First-principles data

Q: What does r²SCANh give for Cu₂MgSe₄Sn in #82?
A: The formation energy is -0.66 eV per atom.

Q: What does r²SCAN give for PdSc₄Zn₃ in #123?
A: The resistivity at 300 K of a square wire 8 nm wide in r2SCAN, with any correction for spin-orbit coupling is 28.8 μΩ cm, the Drude lifetime of the electrons at 300 K in r2SCAN, with any correction for spin-orbit coupling is 9.9 fs, the phonon-limited resistivity at 77 K by Ziman's formula in r2SCAN, with any correction for spin-orbit coupling is 4.32 μΩ cm, the plasma energy in r2SCAN, with any correction for spin-orbit coupling is 4.45 eV, the rise of the phonon-limited resistivity with temperature at 300 K is 0.358 % per K and the ratio of the highest to the lowest resistivity by direction in r2SCAN, with any correction for spin-orbit coupling is 1.35.

Q: What does r²SCAN give for C₃Cr₂Nb₂ in #63?
A: The volume is 10.8 Å³ per atom.

Q: What does r²SCAN give for CFPa in #12?
A: The formation energy is -2.00 eV per atom.